* NiO2F (space group C222_1): HSE06 calculated band gap 0.00 eV
* ZrSn3TeSe7 (space group Pm): HSE06 (remark: doubtful: it includes the strain energy of another functional's geometry) energy of mixing from ZrSn3Se8 and ZrSn3Te8 in the P2/m structure 3.122 meV/atom
* rock-salt MnSe: LDA (remark: not the ground state; without LO-TO splitting) highest zone-center phonon frequency 204 cm-1
* AuAlTe2 (space group I-42d): MS1 formation energy -0.36 eV/atom
* Ta2Nb2GeSi (space group P4mm): SevenNet-0 (machine-learned potential) (remark: doubtful: the cell is unstable against strain in DFT) bulk modulus 203 GPa
* Ag3As11 (space group Cm): HSE06 calculated smallest direct gap 1.220 eV
* VTiCN (space group R3m), at 7.5 GPa: LDA density of states within about 0.2 eV of the Fermi level 0.382 states/eV per atom, mean Fermi velocity 4.649 10⁵ m/s
* Ta2Nb2CN3 (space group Amm2): HISS calculated band gap 0.00 eV
* Nb4ZnC2P (space group P-6m2): MS0 volume 14.0 Å³/atom
* CsMg4As3 (space group P4/mmm): r²SCAN calculated band gap 1.58 eV
* NbIr2Cu (space group I4/mmm): r²SCAN density 15.53 g/cm³, mean distance to the nearest neighbour 2.700 Å, lattice constant a 3.983 Å, lattice constant c 7.293 Å, mean distance from the Nb site to its 12 nearest neighbours 2.739 Å
* ScZrTi2P2 (space group I4mm): r2SCAN+rVV10 formation energy -1.28 eV/atom